Calculated properties

Task: estimate the r2SCAN+rVV10//rev-vdW-DF2 result for the formation of HI* and Zn* from ZnI* and H* on Mo(110) (remark: this method puts whole depositions too far uphill; a bond is so stretched that an adsorbate may be little more than its pieces).
Answer: reaction energy E_rxn, non-interacting separate adsorbates 2.38 eV

Q: What does RPBE//rev-vdW-DF2 give for the reaction O2* → 2 O* on Ru(10-15) (remark: not checked against measurements)?
A: The reaction energy E_rxn, non-interacting separate adsorbates is -3.41 eV.